We ran r2SCAN meta-GGA on CdSiAsP in #24 (remark: signs depend on the cell's orientation) and found that its piezoelectric coefficient e14 is -0.16 C m⁻², its piezoelectric coefficient e25 is -0.16 C m⁻² and its piezoelectric coefficient e36 is 0.06 C m⁻².

We ran r2SCAN meta-GGA on KNa2BO3 in #59 and found that its heat capacity per unit mass at constant volume and 298 K is 0.905 kJ/(kg K).

We ran r²SCAN+rVV10 on CdIn4Br6 in #128 and found that its vibrational free energy F_vib at T = 50 K is 11 meV atom⁻¹, its vibrational free energy F_vib at T = 100 K is 0.0 meV atom⁻¹, its vibrational free energy F_vib at T = 200 K is -39 meV atom⁻¹, its vibrational free energy F_vib at T = 298 K is -89 meV atom⁻¹, its vibrational free energy F_vib at T = 600 K is -289 meV atom⁻¹ and its vibrational free energy F_vib at T = 1000 K is -614 meV atom⁻¹.

We ran r2SCAN meta-GGA on Sr11In7 in #225 and found that its Sr root mean square displacement (1D RMSD) at 298 K is 0.145 Å and its In root mean square displacement (1D RMSD) at 298 K is 0.134 Å.